DFT results

r²SCAN predicts that V2HfGaN2 (P63/mmc, no. 194) has a volume of 12.2 Å³ per atom.

r²SCAN gives Ni7Co2O9 (Fm-3m) a volume of 9.1 Å³ per atom.

r²SCAN gives NaB6 (Pm-3m, no. 221) a volume of 10.2 Å³ per atom.

r²SCAN predicts that LiB2 (P6/mmm, no. 191) has a volume of 8.8 Å³ per atom.

r²SCAN gives ZrHfCN (P4/nmm, no. 129) a volume of 12.3 Å³ per atom.

r²SCAN+rVV10 gives Mg17Sb4Te11 (Imm2, no. 44) a volume of 32.3 Å³ per atom.

r²SCAN+U predicts that La2FeAlO6 (R-3) has a volume of 11.6 Å³ per atom.

r²SCAN predicts that BeB2O4 (R-3, no. 148) has a volume of 7.1 Å³ per atom.